Calculated properties

r2SCAN+rVV10 predicts that the etch step (*O)HfF3 + H2O(g) → *OH + HfF3(OH)(g) (H2O breaking the last Hf-O back bond; once the site has reacted with 2 HF; Hf in place of the reacting Si atom; the site also has a dative bond to *OH) on α-cristobalite SiO2(101) with 4.9 single silanols per nm² (1.63 nm² cell) (remark: the reference surface relaxed to a lower form; the saddle covers only part of the step) has a Hf-O distance at the transition state (a bond that the reaction forms) of 2.10 Å, a O-H distance at the transition state (a bond that the reaction forms) of 0.98 Å, a scissile O–H bond length in the transition structure of 1.95 Å, a Hf-O distance at the transition state (a bond that the reaction breaks, shortest of 3) of 2.30 Å and a Hf-O distance at the transition state (a bond that the reaction breaks, longest of 3) of 4.06 Å.